Simulation summary

1. 1T-WSe2 (P-3m1, No. 164): rSCAN density of states within about 0.4 eV of the Fermi energy 0.450 states/eV per atom
2. NbPt2 (Immm), Sb substituting for Nb, 1 in 9: BEEF-vdW density of states within about 0.4 eV of the Fermi energy 0.601 states/eV per atom
3. hexagonal Y5Ge3 (P63/mcm, No. 193): vdW-DF density of states within about 0.4 eV of the Fermi energy 0.618 states/eV per atom
4. rhombohedral Ba8Pd3Cu (R-3m, No. 166): HSE06 density of states within about 0.4 eV of the Fermi energy 0.653 states/eV per atom
5. tetragonal MgLa2CoC (P4/mmm, No. 123), neutral carbon interstitial, 30-atom host supercell: r2SCAN density of states within about 0.4 eV of the Fermi energy 0.607 states/eV per atom
6. tetragonal AuCu2Zn (I4/mmm, No. 139): HSE12s density of states within about 0.4 eV of the Fermi energy 0.234 states/eV per atom
7. YZnIn6 (P4/mmm), Al substituting for In (site 1 of 2), 1 in 24: OFR2 density of states within about 0.4 eV of the Fermi energy 0.488 states/eV per atom
8. hexagonal Mg3In (P63/mmc, No. 194), germanium incorporated on the indium sublattice, 1 of 12 replaced: r2SCAN density of states within about 0.4 eV of the Fermi energy 0.403 states/eV per atom
9. orthorhombic SnSi2Ge3 (Cmc21, No. 36): PBEsol density of states within about 0.4 eV of the Fermi energy 0.136 states/eV per atom
10. LaCu2Ga3 (P6/mmm), neutral Cu-on-Ga antisite, 36-atom cell: r2SCAN density of states within about 0.4 eV of the Fermi energy 0.301 states/eV per atom
11. tetragonal Cu3GeTe4 (I-42m, No. 121), neutral helium in an interstitial position, 32-atom host supercell: PBEsol density of states within about 0.4 eV of the Fermi energy 0.397 states/eV per atom
12. ScZrBi (I4/mmm), Nb substituting for Zr, 1 in 10: PBEsol density of states within about 0.4 eV of the Fermi energy 0.912 states/eV per atom
13. tetragonal BaCu6As2 (P4/mmm, No. 123), phosphorus incorporated on the arsenic sublattice, 1 of 8 replaced: r2SCAN+SOC density of states within about 0.4 eV of the Fermi energy 0.276 states/eV per atom
14. orthorhombic HfWSi (Pnma, No. 62), cobalt incorporated on the silicon sublattice, 1 of 8 replaced: r2SCAN+rVV10 density of states within about 0.4 eV of the Fermi energy 0.438 states/eV per atom
15. trigonal HfZr3C2 (P-3m1, No. 164), silicon incorporated on the carbon sublattice (next to 6 Zr), 1 of 12 replaced: SG4 (remark: doubtful: the average over energy may be far from the value at the Fermi level itself, and can even change the other way) density of states within about 0.4 eV of the Fermi energy 0.809 states/eV per atom
16. monoclinic La4Sb3O4 (C2, No. 5): HISS density of states within about 0.4 eV of the Fermi energy 0.125 states/eV per atom